Simulation summary

| Compound | Symmetry | System | Functional | Lattice constant a [Å] | Lattice constant c [Å] | Density [g/cm³] | Mean distance to the nearest neighbour [Å] | Shortest distance from Cu to its first shell of neighbours [Å] | Longest distance from Cu to its first shell of neighbours [Å] | expt. |
|---|---|---|---|---|---|---|---|---|---|---|
| MgCu₂SiS₄ | I4̄2m, #121 | +2.25% equibiaxial strain in (001) | r2SCAN meta-GGA | 5.513 | 9.927 | 3.387 | 2.233 | 2.312 | 2.312 | unstrained MgCu2SiS4 (phase not stated): density = 3.392 g/cm³ (X-ray density, orthorhombic) |